| compound | symmetry | system | measured | theory | remark | result |
|---|---|---|---|---|---|---|
| BaAu2GaSi | P4/nmm | - | - | r2SCAN+SOC | - | N(E) within ~0.2 eV of EF 0.422 states/eV per atom |
| alpha-stannous oxide | P4/nmm, tetragonal | silver atom occupying a tin lattice site, 1/16 substitution | - | OFR2 | - | N(E) within ~0.4 eV of EF 0.101 states/eV per atom |
| KNa2VSe4 | I-42m | (100) surface, 7.5 Å film | - | r2SCAN | - | specific surface energy 0.19 J/m^2 |
| Ga4Al4N7P | Cm, monoclinic | - | - | AM05 | - | calculated electronic gap between occupied and empty levels 0.000 eV |
| Ti3Nb2Ge3 | P63/mcm, hexagonal | hafnium atom occupying a titanium lattice site, 1/12 substitution | - | r2SCAN | - | a-axis length 7.642 angstrom; unit-cell edge length c 5.311 angstrom; average distance from the impurity site to the 5 nearest atoms 2.789 angstrom; change in average atomic volume 0.663 % |
| ε-FeSi | P213 | Cd substituting for Fe, 1 in 32 | - | MACE-MPA-0 (machine-learned potential) | - | ΔE_sub 3.30 eV |
| TiAu3Zn2 | P4/mmm | (110) surface, 10.8 Å film | - | WC | doubtful | electron spin polarization in an energy window around EF 18.19 % |
| CaGaAl2 | Pnma | (001) surface, 11.3 Å film | - | r2SCAN+rVV10 | doubtful | N(E) within ~0.2 eV of EF 0.395 states/eV per atom |
| AuCuAlInTe4 | C2, monoclinic | - | - | r2SCAN | - | calculated bandgap energy 0.60 eV |
| barytocalcite BaCaC2O6 | - | (010) slab, 5.2 Å slab | - | BEEF-vdW | - | ionisation energy 6.30 eV |
| CaWO4 (calcium tungsten oxide) | I41/a, tetragonal | gold atom occupying a tungsten lattice site, 1/8 substitution | - | r2SCAN | - | cell spin magnetic moment 3 μB; largest local magnetic moment (spin contribution) 0.625 μB |
| Ba2Al | P-62m | (10-10) surface, 15.2 Å film | - | r2SCAN | - | vacuum work function 2.14 eV |
| NiSeS | P213, cubic | (001) slab, 8.5 Å slab | - | HISS | doubtful | calculated bandgap energy 0.93 eV |
| RhPtPdSn | Pmmm, orthorhombic | neutral platinum monovacancy, 32-site supercell, all Δμ = 0 relative to the elemental phases | - | N12 | doubtful: it includes the strain energy of another functional's geometry | defect formation energy 1.62 eV |
| Ca2InGaN2 | P4mm, tetragonal | yttrium atom occupying a calcium lattice site (site 1 of 2), 1/8 substitution | - | r2SCAN | doubtful | N(E) within ~0.4 eV of EF 0.099 states/eV per atom |
| Sc8Fe2InGa5 | I4/mmm, tetragonal | - | - | r2SCAN+rVV10 | - | N(E) within ~0.4 eV of EF 0.398 states/eV per atom |
| TlHBr2 | I4/mcm, tetragonal | - | - | LDA | - | calculated bandgap energy 2.42 eV |
| Y6RuRh5 | Cmmm, orthorhombic | (010) slab, 21.5 Å slab | - | r2SCAN+SOC | - | N(E) within ~0.2 eV of EF 0.526 states/eV per atom |
| beta-cuprous iodide | P-3m1, trigonal | - | CuI (sphalerite, F-43m): band gap 2.95 eV (298 K, direct) | SCAN | - | calculated direct gap Eg,dir 1.969 eV |
| In2Al9GeAs2Sb10 | P3m1, trigonal | intermediate pair | - | PBEsol+D3 | doubtful: it includes the strain energy of another functional's geometry | pair interaction energy E_int (negative values indicate attraction) 0.051 eV |
| CoPd4Al5 | P4/mmm, tetragonal | (101) slab, 11.6 Å slab | - | HSE12s | - | N(E) within ~0.2 eV of EF 0.295 states/eV per atom; electron spin polarization in an energy window around EF 3.69 %; largest local magnetic moment (spin contribution) 1.705 μB |
| YZnAsO | R-3m, rhombohedral | - | - | PBEsol | - | formation enthalpy -1.85 eV per atom |
| Bi2Sb2Se3Te3 | - | neutral bismuth antisite on the tellurium site (3-fold site) in a sheet, supercell size: 20 atoms | - | r2SCAN | - | cell spin magnetic moment 1 μB; largest local magnetic moment (spin contribution) 0.229 μB |
| Zr6GaSb2 | P-62m, hexagonal | - | - | PBEsol | - | volume per atom 21.3 Å³ per atom |
| Lu3Ni2PdPb3 | P-62m, hexagonal | - | - | SevenNet-l3i5 (machine-learned potential) | - | compression modulus 83 GPa |
| Mg2Pd4In3 | P-3m1, trigonal | (11-20) slab, 9.1 Å slab | - | HSE06 | - | vacuum work function 4.28 eV |
| KAgReBr3Cl3 | P1, triclinic | - | - | MACE-MPA-0 (machine-learned potential) | doubtful: it relaxed to a cell whose proportions differ from the given one's by over 8% | formation enthalpy -0.91 eV per atom |
| IrCo | R3m, rhombohedral | ruthenium atom occupying a cobalt lattice site (site 4 of 4), 25% Ru-doped | - | r2SCAN+rVV10 | not the ground state | N(E) within ~0.4 eV of EF 1.019 states/eV per atom; electron spin polarization in an energy window around EF -24.68 %; cell spin magnetic moment 6.077 μB; largest local magnetic moment (spin contribution) 2.025 μB |
| Mn2Al3Si2 | Cm, monoclinic | - | - | PBEsol | - | N(E) within ~0.2 eV of EF 0.575 states/eV per atom; electron spin polarization in an energy window around EF -17.02 %; largest local magnetic moment (spin contribution) 0.137 μB |
| Ti5Rh | P4/mmm, tetragonal | tungsten atom occupying a titanium lattice site (next to 1 Rh and 12 Ti), 1/20 substitution | - | HSE06 | - | N(E) within ~0.4 eV of EF 0.759 states/eV per atom |
| MgZn2Se3 | I-4m2, tetragonal | - | - | HSE06 | - | volume per atom 24.2 Å³ per atom |
| body-centered cubic niobium metal | - | substitutional ruthenium impurity, 1/32 substitution | - | r2SCAN | - | N(E) within ~0.4 eV of EF 1.288 states/eV per atom |